| Crystal | Symmetry | System | Functional | Remark | Result |
|---|---|---|---|---|---|
| indium zinc oxide (amorphous, 2 In per 1 Zn) | - | In atom (bonded to 5 O; 2.67 Å from the defect) at an O vacancy (charge 0; the missing O was bonded to 3 In and 1 Zn; nearest metals In at 1.7 Å, In at 2.2 Å, Zn at 2.3 Å, In at 2.7 Å and Zn at 3.4 Å) | DFT (r2SCAN) | such values missed their lab check, which had only other elements; a learned potential made the glass; it may ionize in a larger cell | quadrupole coupling C_Q of ¹¹⁵In 213 MHz; field-gradient asymmetry η 0.60 |
| hexagonal La2O3 | P-3m1, no. 164 | Si–N complex (SiLa–NO), charge +1, spin 1/2, on the O site with 6 La at a mean 2.73 Å, about Cs symmetry, nucleus: N with 5 La at 2.41 to 2.75 Å, part of the defect and with the most spin | r2SCAN on HSE06 geometries | this charge is never the stable one; in a test radical the isotropic part was over 25% off the all-electron value | isotropic ¹⁴N hyperfine coupling a 41.3 MHz; axial ¹⁴N hyperfine coupling b (A∥ = a + 2b) 37.3 MHz |
| elementary step CH2CN* → CHCN* + H* at the Co/Si-terminated (110) surface of CoSi2 | - | - | harmonic transition-state theory on RPBE//rev-vdW-DF2 | - | log10 of the forward rate constant in s⁻¹ (200 °C) 6.0; log10 of the forward rate constant in s⁻¹ (300 °C) 7.3; log10 of the forward rate constant in s⁻¹ (400 °C) 8.2; log10 of the backward rate constant in s⁻¹ (300 °C, per site at unit coverages) 8.0 |
| MoO2F2 on the (110) surface of molybdenum precovered with 23.2 boron atoms per nm² | - | periodic surface cell of 1.12 square nanometres | rev-vdW-DF2 | this method missed its lab check on clean surfaces | adsorption energy (negative if bound) -1.82 eV |
| hydroxylated monoclinic HfO2(-111), with 2.3 terminal OH and 2.3 bridging OH per nm² | - | reaction O-H* + TiF4 → O-TiF3* + HF (first ligand exchange), 1.31 nm² cell | r2SCAN+rVV10 | this method missed its lab check on barriers | activation barrier (from the adsorbed state) 0.99 eV; transition-state energy (relative to the separated reactants) -2.06 eV; reverse barrier (from the adsorbed products) 0.56 eV; overall barrier (largest rise from any state to a later one, desorption included) 1.13 eV |
| IrSi | Pnma, no. 62 | In at the Si position (InSi) | PBEsol on r2SCAN geometries | not checked against measurements | solution energy (against bulk In and bulk Si) 2.02 eV |
| aqueous cleavage of the Si-C bond of SiF3-CH=CH2 (a cluster model of a low-k film, as made or after a plasma) by water | - | alternative associative route rather than the lowest found, in neat water with 3 additional explicit waters | ωB97M-V/SMD//B3LYP-D4 | this method missed its lab check | Gibbs energy barrier at 25 °C (largest rise from the reactants or any minimum reached first) 121.0 kJ/mol |
| 3C-CSi | F-43m, no. 216 | Pt at the Si position (PtSi), 3C polytype, charge +1, spin 1/2, about C1 symmetry, nucleus: Si with 4 C at 1.88 Å, 3.1 Å from the atom with the most spin | hybrid DFT (HSE06) | the isotropic part lacks core polarization | principal ²⁹Si hyperfine value (smallest in size) 13.5 MHz; principal ²⁹Si hyperfine value (middle in size) 13.7 MHz; principal ²⁹Si hyperfine value (largest in size) 14.5 MHz |
| elementary step hfac* + CH3OH* → H(hfac)* + CH3O* over Rh(100) | - | Hhfac: hexafluoroacetylacetone (enol), hfac: hexafluoroacetylacetonate | rev-vdW-DF2 | not checked against measurements | reaction energy (each species adsorbed separately) -0.37 eV |
| polar orthorhombic ZrO2 (space group Pca2₁) | - | (101) film, +1% biaxial strain, homogeneous switching with exchange of the polar and spacer layers | DFT (PBEsol) | the same calculation in r2SCAN+rVV10 missed its lab check; another path to the same state is lower; real films switch at far lower fields | intrinsic coercive field from the path's steepest slope (forward) 14.4 MV/cm; intrinsic coercive field from the path's steepest slope (backward) 14.4 MV/cm |
| cluster of 3 Zn atoms on a MoSe2 monolayer | - | most stable configuration found, no reaction with the surface | r2SCAN+rVV10 | this method missed its lab check | binding energy per atom against isolated adatoms (positive if bound) 0.27 eV; energy to detach one atom as an isolated adatom 0.58 eV; energy per atom relative to the bulk metal 1.22 eV; binding energy per atom against free atoms (positive if bound) 0.47 eV |
| the reaction HI* → H* + I* on Ru(0001) precovered with 11.8 F per nm² | - | 1.02 nm² cell | harmonic transition-state theory on RPBE//rev-vdW-DF2 | any barrier to entering the layer is left out | log10 of the reaction probability per collision from the gas (300 °C, if the layer doesn't block it) -11.5 |